| Crystal | Space group | System | Functional | Remark | Result |
|---|---|---|---|---|---|
| elementary step CHNH* → CNH* + H* on the Al/Cu-terminated θ-CuAl2(101) surface | - | - | RPBE//rev-vdW-DF2 | - | barrier height from the adsorbed reactant to the transition state 1.73 eV |
| Zn(C2H5)2* → Zn(C2H5)* + C2H5* on Ru(0001) with 4.9 C2H5/nm² preadsorbed | - | surface cell area 1.02 nm² | harmonic transition-state theory on optB88-vdW//rev-vdW-DF2 | the same calculation in rev-vdW-DF2 missed its lab check on clean surfaces' barriers; the layer has a lower arrangement that the search missed; the search may have missed a lower arrangement of the layer; no saddle, as the path falls straight to the products; may be too fast, as any rise to the separated fragments isn't counted | log10 γ (reaction probability per gas-phase collision with the surface, no blocking by the layer, 300 °C) 0.0 |
| α-Al2O3 | - | magnesium–zirconium defect pair (Mg_{Al}–Zr_{Al}), charge +1, spin 1/2, about C1 symmetry, nucleus: Al with 6 O at 1.81 to 2.01 Å, 1.84 Å from the atom with the most spin | r2SCAN on HSE06 geometries | - | aluminum-27 nuclear quadrupole coupling eQV_zz/h -3.64 MHz; Voronoi spin population of the atom -0.007 electrons |
| Ru2Al3 | I4/mmm | sodium at the ruthenium position, rich limits from the elemental reference phases or the onset of spontaneous vacancy formation, neglecting secondary compound phases | optB86b-vdW on r2SCAN geometries | not checked against measurements | Na impurity formation energy in the Ru-rich limit, referenced to bulk Na 3.31 eV; Na impurity formation energy in the Al-rich limit, referenced to bulk Na 1.64 eV |
| surface reaction of adsorbed Si3H8 with adsorbed I, giving adsorbed SiH3SiH2SiH2 and HI, on the mixed Sc/Si-terminated (010) face of ScSi with axes ordered c < a < b | - | - | harmonic transition-state theory on RPBE//rev-vdW-DF2 | an adsorbate has partly split; the path's real top is probably higher; only an estimate, as no saddle converged | log₁₀(k_−1/s⁻¹), reverse step, per site with θ = 1 for each reacting adsorbate, T = 300 °C 8.8 |
| amorphous In-Ga oxide (In:Ga = 1:5) | - | O atom (bonded to 1 In and 2 Ga; 2.87 Å from the defect) at an O vacancy (charge 0; the missing O was bonded to 3 Ga; nearest metals Ga at 1.5 Å, Ga at 1.6 Å, Ga at 2.3 Å, In at 3.5 Å and Ga at 3.7 Å) | r2SCAN | such values missed their lab check; a learned potential made the glass | C_Q (e²qQ/h) of ¹⁷O 5.40 MHz; asymmetry parameter η of the electric field gradient tensor 0.48 |
| bare Si(100), with buckled dimers (p(2×2)) | - | surface Si atom (bonded to 3 Si, and to N of the adsorbate; 0.3 Å below the adsorbate-free surface's top heavy atom) beside intact adsorbed SiH2(NHtBu)2, coverage 0.42 per nm² | PBEsol ΔSCF on r2SCAN+rVV10 geometries | its lab check passed, but had no case like this; at best metastable, as a reacted form is lower | Si 2p3/2 core-level binding energy (CLBE, from the surface's pre-adsorption vacuum level, aligned to one measured peak) 105.05 eV; Si 2p3/2 BE shift from the substrate signal 0.71 eV |
| bare Pt(111) | - | ordered monolayer of the sulfonic acid C4H10O3S (R-SO3H → RSO3* + ½ H2, R = butyl), 4.28 molecules per nm², 2 per cell | optB88-vdW on rev-vdW-DF2 geometries | this kind of calculation missed its lab check; such changes were mostly too negative; noisy by about 0.05 eV; includes a rearrangement of the surface | WF shift vs. uncoated substrate -1.31 eV |
| amorphous In-Ga-Zn-O (In:Ga:Zn = 5:1:3) | - | O atom (neighbours In at 2.06 Å (which has 4 O), In at 2.21 Å (6 O), In at 2.24 Å (5 O), In at 2.25 Å (6 O); 2.52 Å from the defect) at an O vacancy (charge +2; the missing O was bonded to 3 In and 1 Zn; nearest metals Zn at 2.2 Å, In at 2.4 Å, In at 2.5 Å, In at 2.6 Å and In at 3.0 Å), spectrum broadened by 1 eV, photon energies calibrated using the experimental ZnO peak | r2SCAN with a full core hole | not checked against measurements; a learned potential made the glass | oxygen K-edge photoabsorption cross section at peak 1 of 4 0.98 Mb; oxygen K-edge photoabsorption cross section at peak 2 of 4 0.92 Mb; oxygen K-edge X-ray absorption cross section at peak 3 of 4 0.58 Mb; absolute height of the 4th of 4 oxygen K-edge XAS peaks 0.46 Mb |
| otherwise H-covered Ge(001)-2×1 | - | reaction BCl3(g) → BCl2* + Cl* (dissociative adsorption) at the two atoms of one dimer (bare Ge and bare Ge), 2.56 nm² cell | r2SCAN+rVV10 | - | product-state bond length of the newly formed B–Ge bond 2.05 Å; product-state bond length of the newly formed Cl–Ge bond 2.19 Å |
| amorphous gallium zinc oxide with an atomic Ga:Zn ratio of 1:5 | - | Zn atom (bonded to 4 O; 3.43 Å from the defect) at an O vacancy (charge 0; the missing O was bonded to 1 Ga and 3 Zn; nearest metals Zn at 1.4 Å, Zn at 1.8 Å, Zn at 1.9 Å, Ga at 3.0 Å and Zn at 3.4 Å) | LAK on r2SCAN geometries | such values missed their lab check; a learned potential made the glass; includes a lasting rearrangement of the glass | ⁶⁷Zn NMR quadrupolar coupling parameter C_Q 20.2 MHz |
| amorphous In-Ga-Zn-O (In:Ga:Zn = 1:3:6) | - | O atom (of a hydroxyl; neighbours Zn at 1.97 Å (which has 4 O), Zn at 2.07 Å (4 O), In at 2.34 Å (6 O); H at 0.993 Å; 0.99 Å from the defect) at interstitial H (charge +1; as a hydroxyl; nearest metals Zn at 2.3 Å, Zn at 2.4 Å, Zn at 2.5 Å, Zn at 2.6 Å and In at 2.8 Å) | HSE06 ΔSCF on r2SCAN geometries | a learned potential made the glass; includes a lasting rearrangement of the glass; without the cell's charged background, about 0.2 eV higher per unit of positive charge | O 1s chemical shift in binding energy, referenced to the average of all O sites in the defect-free film 1.30 eV |